First-principles data

At the DFT-r2SCAN level, Cs3RbPd2Se4 (C2) shows a long-wavelength refractive index n_∞ averaged over polarisation directions of 2.403.

According to DFT-PBEsol, ordered Rb0.5K1.5Se (P-4m2) has a long-wavelength refractive index n_∞ averaged over polarisation directions of 1.838 and a birefringence (n_e − n_o) of 0.001.